Computed values

DD-PBE0 on HSE06 geometries predicts that an Au_Si center in 3C-silicon carbide (3C polytype, charge -1, spin 1, about C3v symmetry, nucleus: Si with 4 C at 1.82 to 1.90 Å, 3.06 Å from the atom with the most spin, mean of 3 alike) (remark: the ground state is unsure; the isotropic part lacks core polarization) has a ²⁹Si isotropic hyperfine coupling constant of -5.84 MHz and an axial spin-dipolar term b of the ²⁹Si A-tensor (A∥ = a_iso + 2b) of -0.49 MHz. HSE06 predicts that the (Cu_i + Ge_Si) complex in silicon-I (charge 0, spin 1/2, about C2v symmetry, nucleus: Si with 3 Si at 2.35 to 2.38 Å, 1 Ge at 2.44 Å and 1 Cu at 2.45 Å, 2.45 Å from the atom with the most spin, mean of 2 alike) (remark: probably depends on the cell's size; the isotropic part lacks core polarization) has a ²⁹Si isotropic hyperfine coupling constant of -24.0 MHz and an axial spin-dipolar term b of the ²⁹Si A-tensor (A∥ = a_iso + 2b) of 0.33 MHz.